DFT results

With DFT (r2SCAN), we obtain for tetragonal LaRhGa₆ (space group P4/mmm, tetragonal) a formation energy per atom of -0.60 eV/atom.
Calculations on rhombohedral K₃Ce₃PuO₈ (space group R3̄m, rhombohedral) with r2SCAN+U yield a formation energy per atom of -3.06 eV/atom.
With DFT (r2SCAN), we obtain for TaNbNi (space group Fmmm) a formation energy per atom of -0.21 eV/atom.
With DFT (r2SCAN), we obtain for orthorhombic ScZr₂Ni₄Si₄ (space group Immm, orthorhombic) a formation energy per atom of -0.89 eV/atom.
With DFT (r2SCAN), we obtain for cubic Sr₂Ca₆Pd (space group Fm3̄m, cubic) a formation energy per atom of -0.18 eV/atom.
With DFT (r2SCAN), we obtain for tetragonal Ba₂InGa₄Sn₃ (space group P4̄m2, tetragonal) a formation energy per atom of -0.44 eV/atom.
Calculations on monoclinic Sc₃Ag₂Ga₄ (space group C2/m, monoclinic) with DFT (r2SCAN) yield a formation energy per atom of -0.53 eV/atom.
Calculations on hexagonal SrTmSi₄N₇ (space group P6₃mc, hexagonal) with DFT (r2SCAN) yield a formation energy per atom of -1.51 eV/atom.
With DFT (r2SCAN), we obtain for tetragonal ScZrCo₂ (space group P4/mmm, tetragonal) a formation energy per atom of -0.34 eV/atom.
Calculations on elpasolite Cs₂KAlF₆ (space group Fm3̄m, cubic) with DFT (r2SCAN) yield a formation energy per atom of -3.46 eV/atom.
Calculations on Zr3Cu2Zn7 (space group R-3m) with DFT (r2SCAN) yield a formation energy per atom of -0.29 eV/atom.
With DFT (r2SCAN), we obtain for trigonal LaYZn₂Ga₂ (space group P3m1, trigonal) a formation energy per atom of -0.66 eV/atom.